Ru2NiAl3 (P4/mmm), +1.6% uniaxial strain along [001], other dimensions held
functional: GGA-PBEsol
near-Fermi-level density of states (DOS, window half-width ≈ 0.2 eV): 0.563 states/eV per atom
strain energy: 3.070 meV/atom
uniaxial normal stress (compression negative): 5.099 GPa

BaCa2Al (Cmcm), on the lattice of BaCa2Sn
functional: SCAN
near-Fermi-level density of states (DOS, window half-width ≈ 0.2 eV): 1.016 states/eV per atom